ZnPtBa (space group Pnma, #62) by r2SCAN => principal EFG component V_zz at the Pt site 15.7 ×10²¹ V/m², EFG asymmetry parameter η at the Pt site 0.29
V4GaLiO8 (space group I-4, #82) by r²SCAN+SOC => V orbital magnetic moment (spin quantization axis along [−0.63 1 0]) -0.023 μ_B